First-principles data

formula; symmetry; system; theory; average volume per atom [Å³ per atom]
Nb7C2N5; Immm; -; PET-OMAD-S (machine-learned potential); 10.7
ordered Mg0.25Hg0.75Se; Fmm2; -; r2SCAN; 28.7
Sc3CoIn; P63/mmc; -0.8% uniaxial strain along [1-100]; MACE-MPA-0 (machine-learned potential); 20.8
NiTiGeSi; Pmn21; -; LDA; 13.2
SrFeRhAs2; F222; F222 order; r2SCAN; 19.1
Ni4TiHf2Ge4; Immm; [010] axis strained uniaxially by +0.8%; r2SCAN; 14.5
Al4GaInSb4As2; Cm; -; HSE06; 28.0
RbNCO; R3m; -; r2SCAN; 23.0
Be2BO3H; R-3c; -1.5% biaxial strain in the (0001) plane; r2SCAN; 9.4
PbYb3C; Pm-3m; -; r2SCAN+rVV10; 23.9
PbLa2MgO6; R-3; -; MACE-MPA-0 (machine-learned potential); 13.9
MoV2Ti; Immm; -; r2SCAN; 14.7
Au4Si; I4/m; -; r2SCAN+SOC; 17.1
ReWMoTaSe8; Pmm2; -; HSE06+D3(BJ); 18.8
Al2Cu3AgIr2; R3m; -; PET-MAD-S 1.6 (machine-learned potential); 13.3
Co2BeSi; P4/mmm; -; r2SCAN; 9.4